First-principles data

| Crystal | Space group | System | Functional | Result |
|---|---|---|---|---|
| AgPN₂ | #122 | - | PBEsol | hole mass (harmonic mean over directions) 1.291 m_e; shear modulus (Hill average) 83.04 GPa; Young's modulus (Hill average) 218.7 GPa; elastic constant C11 298.4 GPa; elastic constant C12 130.0 GPa |
| BrCl | Cmcm | - | rVV10 | volume 28.5 Å³ per atom |
| Ti₃C | #167 | - | WC | density of states within about 0.2 eV of the Fermi level 0.844 states/eV per atom |
| BeZnSTe | #160 | +0.8% uniaxial strain along [0001] | r2SCAN | energy relative to the unstrained cell 0.521 meV/atom; uniaxial stress, positive in tension 0.975 GPa |